Simulation summary

According to r²SCAN+rVV10, GdPd$_{3}$Te$_{6}$ (space group R-3) has a theoretical energy band gap of 0.00 eV.